Calculated properties

## GaZn₄TlLi₂S₈ (space group P4̄2m, no. 111)
r2SCAN+rVV10 results
bulk modulus B0: 61 GPa

## Pd₁₇Se₁₅ (space group Pm3̄m, no. 221)
DFT (r2SCAN) results
bulk modulus B0: 109 GPa

## Co-talc (Co₃Si₄O₁₂H₂) (space group P1̄, no. 2)
r2SCAN+U+rVV10 results
bulk modulus B0: 59 GPa

## Ca4Ni11FeO16 (space group P-1)
r2SCAN+U results
bulk modulus B0: 173 GPa